Simulation summary

According to BEEF-vdW, Al3BiTe2 (space group I4/mmm, tetragonal) has a density of states within about 0.4 eV of the Fermi level of 0.341 states/eV per atom. At the r2SCAN+rVV10 level, CeIrSi (space group I4_1md, tetragonal) shows a density of states within about 0.4 eV of the Fermi level of 2.046 states/eV per atom. At the TM level, MoPt (space group Pmma, orthorhombic) shows a density of states within about 0.4 eV of the Fermi level of 0.674 states/eV per atom. According to MS-B86bl, GaIr2Mo (space group P4/mmm, tetragonal) has a density of states within about 0.4 eV of the Fermi level of 0.409 states/eV per atom. At the DFT-HSE06 level, Ba2Mg4Au2ZnCd (space group P4mm) (2 + 2 superlattice) (remark: doubtful) shows a density of states within about 0.4 eV of the Fermi level of 0.509 states/eV per atom. At the DFT (LDA) level, BaFeCoP2 (space group I-4m2) shows a density of states within about 0.4 eV of the Fermi level of 0.582 states/eV per atom. At the DFT-PBEsol level, NiSnSr (space group C2/m, monoclinic) shows a density of states within about 0.4 eV of the Fermi level of 0.533 states/eV per atom. At the DFT-r2SCAN level, α-SiZr (space group Pnma, orthorhombic) shows a density of states within about 0.4 eV of the Fermi level of 0.291 states/eV per atom. According to MS-PBEl, CoMnOs2Sn8 (space group P422, tetragonal) (m/n superlattice, m = 1, n = 1) has a density of states within about 0.4 eV of the Fermi level of 0.513 states/eV per atom, a spin polarisation near the Fermi level of -22.81 % and a largest spin moment on one atom of 3.216 μB. At the DFT-PBEsol level, Al2Co2Ge (space group P-3m1, trigonal) shows a density of states within about 0.4 eV of the Fermi level of 0.615 states/eV per atom. According to DFT-r2SCAN, Ge2LuMn2Ru2ScSi2 (space group C222, orthorhombic) (m/n superlattice, m = 1, n = 1) has a density of states within about 0.4 eV of the Fermi level of 0.365 states/eV per atom, a spin polarisation near the Fermi level of 11.84 % and a largest spin moment on one atom of 3.170 μB. At the OFR2 level, BCW4 (space group Pca2_1, orthorhombic) (m/n superlattice, m = 2, n = 2) shows a density of states within about 0.4 eV of the Fermi level of 0.452 states/eV per atom. At the WC level, Co2MoNb2Ti2W (space group P4mm, tetragonal) (m/n superlattice, m = 1, n = 1) shows a density of states within about 0.4 eV of the Fermi level of 0.927 states/eV per atom. At the OFR2 level, Cu3Ir2Ru3 (space group P-3m1, trigonal) (m/n superlattice, m = 2, n = 2) shows a density of states within about 0.4 eV of the Fermi level of 0.842 states/eV per atom. According to DFT-HSE06, NbTa2W3 (space group R-3m, rhombohedral) has a density of states within about 0.4 eV of the Fermi level of 0.435 states/eV per atom. At the AM05 level, Cd3Y (space group Fm-3m, cubic) shows a density of states within about 0.4 eV of the Fermi level of 0.327 states/eV per atom. According to DFT-r2SCAN, Ir3Ru3V2 (space group R-3m, rhombohedral) (m/n superlattice, m = 1, n = 1) has a density of states within about 0.4 eV of the Fermi level of 0.801 states/eV per atom. At the DFT-r2SCAN level, C2Gd2Ir3Rh3 (space group R-3m, rhombohedral) (m/n superlattice, m = 1, n = 1) shows a density of states within about 0.4 eV of the Fermi level of 0.385 states/eV per atom, a spin polarisation near the Fermi level of 1.08 % and a largest spin moment on one atom of 6.790 μB. At the DFT-PBEsol level, HfRh (space group Pm-3m, cubic) shows a density of states within about 0.4 eV of the Fermi level of 0.927 states/eV per atom. At the DFT (LDA) level, Pt3PdCoNiSi6 (space group Pm) shows a density of states within about 0.4 eV of the Fermi level of 0.173 states/eV per atom. At the DFT-r2SCAN level, Co4GeSiY2 (space group C2/m, monoclinic) (m/n superlattice, m = 2, n = 2) shows a density of states within about 0.4 eV of the Fermi level of 0.565 states/eV per atom, a spin polarisation near the Fermi level of -18.61 % and a largest spin moment on one atom of 1.373 μB. In the lab, FePt3 (Pm-3m) shows an ordered moment of 3.3 μB (Cu3Au type, for Fe, 0 K, saturation moment). According to WC, isoferroplatinum (FePt3) (remark: not the ground state) has a density of states within about 0.4 eV of the Fermi level of 1.069 states/eV per atom, a spin polarisation near the Fermi level of -39.30 % and a largest spin moment on one atom of 3.301 μB. According to BEEF-vdW, Mn6CoNi (space group P-6m2) (1 + 1 superlattice) has a density of states within about 0.4 eV of the Fermi level of 1.371 states/eV per atom, a spin polarisation near the Fermi level of 1.35 % and a largest spin moment on one atom of 0.287 μB. At the DFT-PBEsol level, HfMn2Nb (space group P4/mmm, tetragonal) shows a density of states within about 0.4 eV of the Fermi level of 0.830 states/eV per atom, a spin polarisation near the Fermi level of -18.67 % and a largest spin moment on one atom of 0.307 μB.